Simulation summary

Crystal	Space group	System	Theory	Remark	Computed band-gap shrinkage [eV]	ΔEv relative to the perfect crystal [eV]	CBM shift relative to the perfect crystal [eV]
aluminum nitride	P6_3mc, hexagonal	IDB* configuration of the (10-10) inversion domain boundary, 2% biaxial tensile strain in the plane, periodic repeat of 30 Å	TASK on r2SCAN geometries	not checked against measurements	0.075	0.072	-0.003